Computed values

With HSE06 hybrid DFT, we obtain for an O vacancy with added F near the interface of Al-doped HfO2/SiO2 on Si(001) (0.5 Å into the amorphous SiO2 from interface 2, the first interface of SiO2 with HfO2) (remark: one site in one model; one charge is only metastable; the passivant doesn't stay bonded at the defect; this method missed its lab check) a transition level above valence band of Si (0/-1) of -1.21 eV. With TASK, we obtain for an O vacancy with added H and NH2 near the interface of SiO2 on Si(001) (model 2) (at a depth of 0.8 Å in the Si from interface 1) (remark: one site in one model; one charge is only metastable; a lower structure may be missing; the same calculation in HSE06 missed its lab check) a transition level above valence band of Si (+2/0) of -0.16 eV and a transition level above valence band of Si (+1/0) of -0.44 eV.